Computed values

YAG (Y3Al5O12) (Ia-3d), (110) surface, ending in half a plane of Al over O, from the bulk band edges; hybrid DFT (HSE06); EA 1.6 eV
CdS (10-10) (P6_3mc), terminated by a half-occupied layer of CdS, with CdS beneath, from the bulk band edges; hybrid DFT (HSE06); EA 4.6 eV [measured: CdS (wurtzite, P63mc): electron affinity = 4.73 eV]
Hg3MgSe4 (110) (I-42m), Hg2Se2-terminated, with MgHgSe2 beneath, from the bulk band edges; hybrid DFT (HSE06); EA 5.4 eV
rock-salt SrO (210) (Fm-3m), SrO-terminated, with SrO beneath, from the bulk band edges; DFT (r2SCAN); EA 0.2 eV [measured: SrO (Fm-3m): electron affinity = 1 eV]
Al2SeS2 (100) (I4_1md), Al-terminated, with a half-occupied layer of S and Al2Se2S2 beneath, from the bulk band edges; r2SCAN+rVV10; EA 2.9 eV
Ti2Se9 (01-1) (P-1), terminated by 3 Se, with Se beneath, from the bulk band edges; r2SCAN+rVV10; EA 4.7 eV
Mg2CdS3 (Fdd2), (100) surface, ending in Mg2CdS3 over Mg2CdS3, from the bulk band edges; hybrid DFT (HSE06); EA 3.5 eV
orthorhombic W3In2O12 (100), O-terminated, with O and WO beneath, from the bulk band edges; DFT (r2SCAN); EA 3.7 eV
W3Eu2O12 (010) (C2/c), terminated by 4 O, with 2 O beneath, from the bulk band edges; hybrid DFT (HSE06); EA 5.5 eV
Cr2Ba3O8 (001) (C2), Ba-terminated, with 3 O beneath, from the bulk band edges; hybrid DFT (HSE06); EA 1.3 eV
Ga2HgSe2 (0001) (R-3m), Hg-terminated, with Se beneath, from the bulk band edges; hybrid DFT (HSE06); EA 3.9 eV
WYN3 (10-1) (P2_1/m), N-terminated, with Y beneath, from the bulk band edges; hybrid DFT (HSE06); EA 2.9 eV
Zn2GeAs4 (001) (Pnma), terminated by 2 As, with 2 Zn beneath, from the bulk band edges; hybrid DFT (HSE06); EA 4.1 eV
ZrHfO4 (1-11) (P-1), O-terminated, with O and O beneath, from the bulk band edges; DFT (r2SCAN); EA 2.8 eV
Ni2P2O7 (C2/m), (11-1) surface, ending in 2 O over P, from the bulk band edges; r2SCAN+U; EA 5.5 eV
GaLiSiO4 (210) (Pna2_1), O-terminated, with GaO beneath, from the bulk band edges; DFT (r2SCAN); EA 2.5 eV
AlFeLa3S7 (11-20) (P6_3), La-terminated, with La beneath, from the bulk band edges; hybrid DFT (HSE06); EA 1.7 eV
Cr3AlMn2Se8 (01-12) (R-3m), terminated by a half-occupied layer of Mn, with 2 Se and AlCr beneath, from the bulk band edges; DFT (r2SCAN); EA 4.8 eV
SrLiN (100) (P4_2/mmc), terminated by a half-occupied layer of Li2N, with Sr2N beneath, from the bulk band edges; hybrid DFT (HSE06); EA 1.9 eV
CuAlSeS (I212121), (101) surface, ending in Cu over Se, from the bulk band edges; DFT (r2SCAN); EA 3.5 eV
MoY3O7 (001) (C222_1), terminated by 2 O, with YMo beneath, from the bulk band edges; r2SCAN+U; EA 3.8 eV
C2H10AlB5N2O10 (010) (Pc), terminated by H (out of OH), with O (out of OH) and H beneath, from the bulk band edges; r2SCAN+rVV10; EA 1.6 eV
IrKF6 (02-21) (R-3), F-terminated, with a half-occupied layer of K and F beneath, from the bulk band edges; DFT (r2SCAN); EA 6.5 eV
BaZrO3 (I4/mcm), (001) surface, ending in ZrO2 over BaO, from the bulk band edges; hybrid DFT (HSE06); EA 1.6 eV
monoclinic Cu2GeS3 (11-1), CuGe-terminated, with 2 S and CuGe beneath, from the bulk band edges; DFT (r2SCAN); EA 4.3 eV
CaSrBa2Se4 (20-1) (P2/m), terminated by a half-occupied layer of SrCa, with Se beneath, from the bulk band edges; r2SCAN+rVV10; EA 1.8 eV
MoLaBa2O6 (31-1) (C2/m), O-terminated, with O and O beneath, from the bulk band edges; hybrid DFT (HSE06); EA 2.6 eV
SrIn2Se4 (Fddd), (011) surface, ending in 4 Se over In, In and 2 Sr, from the bulk band edges; r2SCAN+rVV10; EA 4.2 eV
Zr2CoS4 (40-1) (Cm), terminated by 2 S, with 2 Zr beneath, from the bulk band edges; DFT (r2SCAN); EA 4.8 eV
V2CrRbO7 (11-2) (P2/c), terminated by a half-occupied layer of O, with a half-occupied layer of O and O beneath, from the bulk band edges; hybrid DFT (HSE06); EA 4.4 eV
orthorhombic SiSe2 (Ibam), (110) surface, ending in Se over Se and 2 Si, from the bulk band edges; hybrid DFT (HSE06); EA 3.6 eV
BaZnO2 (P3121), (10-10) surface, ending in Ba over O, from the bulk band edges; DFT (r2SCAN); EA 0.4 eV